First-principles data

* TlBiS₂ (space group R-3m), neutral S interstitial, biaxially strained by +1.5% in the (0001) plane, supercell of 28 atoms, pure-element chemical potentials: r²SCAN (remark: doubtful: it includes the strain energy of another functional's geometry) formation energy 0.80 eV
* delta′-Ti2N (space group I41/amd), neutral O interstitial, 30-atom cell, Ti-rich: PBEsol formation energy -4.99 eV
* Mg5CdO6 (space group C2/m), neutral O vacancy (next to 6 Mg), 36-atom cell, from the pure elements: MACE-MPA-0 (machine-learned potential) formation energy 7.29 eV
* ordered W₀.₅Mo₀.₅Te₂ (space group P-6m2), neutral vacant Te site (next to 3 Mo), 24-atom simulation cell, with respect to the elemental phases: rev-vdW-DF2 formation energy 2.88 eV
* ordered Rb₀.₅Na₀.₅F (space group R-3m), neutral vacant F site, 28-atom simulation cell, with respect to the elemental phases: PBE formation energy 6.11 eV
* Na₃AlGeSe (space group Cc), neutral vacant Na site (6-fold site), 24-atom simulation cell, with respect to the elemental phases: LDA (remark: doubtful: it includes the strain energy of another functional's geometry) formation energy 1.22 eV
* ordered In₀.₅Ga₀.₅N (space group P-4m2), neutral In-on-Ga antisite, 32-atom simulation cell, with respect to the elemental phases: PBE formation energy 1.06 eV
* ordered AlSb₀.₅As₀.₅ (space group P-4m2), neutral vacant Sb site, 32-atom simulation cell, with respect to the elemental phases: MACE-MPA-0 (machine-learned potential) formation energy 2.51 eV